Simulation summary

r2SCAN, harmonic run on LaBeSbO5 [C2/c] finished: lowest optical phonon at Γ (negative if imaginary) by r2SCAN = -45 cm⁻¹, highest phonon at Γ without the LO shift by r2SCAN = 866 cm⁻¹, lowest phonon among the waves that double the cell (negative if imaginary) by r2SCAN = -50 cm⁻¹, most imaginary phonon (negative, or 0 if there is none) by r2SCAN = -50 cm⁻¹, top of the phonon spectrum by r2SCAN = 896 cm⁻¹
r2SCAN, harmonic run on Ba3Be4Si4B4O21 [Pmn21] finished: lowest optical phonon at Γ (negative if imaginary) by r2SCAN = 39 cm⁻¹, highest phonon at Γ without the LO shift by r2SCAN = 1408 cm⁻¹, lowest phonon among the waves that double the cell (negative if imaginary) by r2SCAN = 21 cm⁻¹, most imaginary phonon (negative, or 0 if there is none) by r2SCAN = 0 cm⁻¹, top of the phonon spectrum by r2SCAN = 1409 cm⁻¹, mean phonon frequency by r2SCAN = 557 cm⁻¹
harmonic phonons (r2SCAN, with PBEsol+U's Born charges) run on Li3MgNiO2F3 [P4/nmm] finished: lowest optical phonon at Γ (negative if imaginary) by r2SCAN = 74 cm⁻¹, highest phonon at Γ without the LO shift by r2SCAN = 658 cm⁻¹, lowest phonon among the waves that double the cell (negative if imaginary) by r2SCAN = 31 cm⁻¹, top of the phonon spectrum by r2SCAN = 692 cm⁻¹
r2SCAN, harmonic run on Y2Zr2O7 [Fd-3m] finished: lowest optical phonon at Γ (negative if imaginary) by r2SCAN = 53 cm⁻¹, highest phonon at Γ without the LO shift by r2SCAN = 778 cm⁻¹, lowest phonon among the waves that double the cell (negative if imaginary) by r2SCAN = 55 cm⁻¹, most imaginary phonon (negative, or 0 if there is none) by r2SCAN = 0 cm⁻¹, top of the phonon spectrum by r2SCAN = 791 cm⁻¹, mean phonon frequency by r2SCAN = 326 cm⁻¹
r2SCAN, harmonic run on elemental silver (Ag) [Pnnm] finished: lowest optical phonon at Γ (negative if imaginary) by r2SCAN = 6 cm⁻¹, highest phonon at Γ without the LO shift by r2SCAN = 176 cm⁻¹, lowest phonon among the waves that double the cell (negative if imaginary) by r2SCAN = 5 cm⁻¹, most imaginary phonon (negative, or 0 if there is none) by r2SCAN = 0 cm⁻¹, top of the phonon spectrum by r2SCAN = 183 cm⁻¹, mean phonon frequency by r2SCAN = 104 cm⁻¹
r2SCAN, harmonic run on Zn3(PO4)2 [P-1] finished: lowest optical phonon at Γ (negative if imaginary) by r2SCAN = 45 cm⁻¹, highest phonon at Γ without the LO shift by r2SCAN = 1079 cm⁻¹, lowest phonon among the waves that double the cell (negative if imaginary) by r2SCAN = -23 cm⁻¹, most imaginary phonon (negative, or 0 if there is none) by r2SCAN = -23 cm⁻¹, top of the phonon spectrum by r2SCAN = 1165 cm⁻¹
r2SCAN, harmonic run on AlB2-type DyGa2, element: Ga finished: lowest optical phonon at Γ (negative if imaginary) by r2SCAN = 40 cm⁻¹, highest phonon at Γ without the LO shift by r2SCAN = 277 cm⁻¹, lowest phonon among the waves that double the cell (negative if imaginary) by r2SCAN = 48 cm⁻¹, most imaginary phonon (negative, or 0 if there is none) by r2SCAN = 0 cm⁻¹, top of the phonon spectrum by r2SCAN = 282 cm⁻¹, mean phonon frequency by r2SCAN = 138 cm⁻¹
r2SCAN, harmonic run on hexagonal rhenium diboride finished: lowest optical phonon at Γ (negative if imaginary) by r2SCAN = 154 cm⁻¹, highest phonon at Γ without the LO shift by r2SCAN = 797 cm⁻¹, lowest phonon among the waves that double the cell (negative if imaginary) by r2SCAN = 99 cm⁻¹, most imaginary phonon (negative, or 0 if there is none) by r2SCAN = 0 cm⁻¹, top of the phonon spectrum by r2SCAN = 806 cm⁻¹, mean phonon frequency by r2SCAN = 505 cm⁻¹
r2SCAN, harmonic run on Mg3TaON3 [R3m] finished: lowest optical phonon at Γ (negative if imaginary) by r2SCAN = 162 cm⁻¹, highest phonon at Γ without the LO shift by r2SCAN = 646 cm⁻¹, lowest phonon among the waves that double the cell (negative if imaginary) by r2SCAN = 102 cm⁻¹, most imaginary phonon (negative, or 0 if there is none) by r2SCAN = 0 cm⁻¹, top of the phonon spectrum by r2SCAN = 827 cm⁻¹, mean phonon frequency by r2SCAN = 403 cm⁻¹
r2SCAN+rVV10, harmonic run on silicon ditelluride (SiTe2) [P-3m1] finished: lowest optical phonon at Γ (negative if imaginary) by r2SCAN = 82 cm⁻¹, highest phonon at Γ without the LO shift by r2SCAN = 327 cm⁻¹, lowest phonon among the waves that double the cell (negative if imaginary) by r2SCAN = 20 cm⁻¹, frequency of the most imaginary phonon by r2SCAN with dispersion forces (negative, or 0 if there is none) = 0 cm⁻¹, top of the phonon spectrum by r2SCAN = 332 cm⁻¹, mean phonon frequency by r2SCAN = 145 cm⁻¹
r2SCAN, harmonic run on polonium(IV) oxide (PoO2) [Pa-3] finished: lowest optical phonon at Γ (negative if imaginary) by r2SCAN = -133 cm⁻¹, highest phonon at Γ without the LO shift by r2SCAN = 546 cm⁻¹, lowest phonon among the waves that double the cell (negative if imaginary) by r2SCAN = -117 cm⁻¹, most imaginary phonon (negative, or 0 if there is none) by r2SCAN = -133 cm⁻¹, top of the phonon spectrum by r2SCAN = 559 cm⁻¹
harmonic phonons (r2SCAN, with PBEsol+U's Born charges) run on MoBO3 [R-3c] finished: lowest optical phonon at Γ (negative if imaginary) by r2SCAN = 217 cm⁻¹, highest phonon at Γ without the LO shift by r2SCAN = 1261 cm⁻¹, lowest phonon among the waves that double the cell (negative if imaginary) by r2SCAN = 129 cm⁻¹, most imaginary phonon (negative, or 0 if there is none) by r2SCAN = 0 cm⁻¹, top of the phonon spectrum by r2SCAN = 1360 cm⁻¹, mean phonon frequency by r2SCAN = 541 cm⁻¹
r2SCAN, harmonic run on Cu6Sn4Si6P12S [I-43m] finished: lowest optical phonon at Γ (negative if imaginary) by r2SCAN = 52 cm⁻¹, highest phonon at Γ without the LO shift by r2SCAN = 479 cm⁻¹, lowest phonon among the waves that double the cell (negative if imaginary) by r2SCAN = 33 cm⁻¹, most imaginary phonon (negative, or 0 if there is none) by r2SCAN = 0 cm⁻¹, top of the phonon spectrum by r2SCAN = 491 cm⁻¹, mean phonon frequency by r2SCAN = 246 cm⁻¹
r2SCAN, harmonic run on Rb2NaBiF6 [P21/c], element: F finished: lowest optical phonon at Γ (negative if imaginary) by r2SCAN = 37 cm⁻¹, highest phonon at Γ without the LO shift by r2SCAN = 460 cm⁻¹, lowest phonon among the waves that double the cell (negative if imaginary) by r2SCAN = 14 cm⁻¹, most imaginary phonon (negative, or 0 if there is none) by r2SCAN = 0 cm⁻¹, top of the phonon spectrum by r2SCAN = 461 cm⁻¹, mean phonon frequency by r2SCAN = 163 cm⁻¹
r2SCAN, harmonic run on Ti3O4 [Pnma] finished: lowest optical phonon at Γ (negative if imaginary) by r2SCAN = 136 cm⁻¹, highest phonon at Γ without the LO shift by r2SCAN = 676 cm⁻¹, lowest phonon among the waves that double the cell (negative if imaginary) by r2SCAN = 84 cm⁻¹, most imaginary phonon (negative, or 0 if there is none) by r2SCAN = 0 cm⁻¹, top of the phonon spectrum by r2SCAN = 676 cm⁻¹, mean phonon frequency by r2SCAN = 416 cm⁻¹
r2SCAN, harmonic run on Tl2Sb2O(PO4)2 [P-1], element: Tl finished: lowest optical phonon at Γ (negative if imaginary) by r2SCAN = 24 cm⁻¹, highest phonon at Γ without the LO shift by r2SCAN = 1106 cm⁻¹, lowest phonon among the waves that double the cell (negative if imaginary) by r2SCAN = 14 cm⁻¹, most imaginary phonon (negative, or 0 if there is none) by r2SCAN = 0 cm⁻¹, top of the phonon spectrum by r2SCAN = 1130 cm⁻¹, mean phonon frequency by r2SCAN = 391 cm⁻¹